DFT results

Task: estimate the GW (G0W0@PBEsol) result for HfTi3O8 (C222) (+3% biaxial strain in the (100) plane).
Answer: calculated band gap 3.90 eV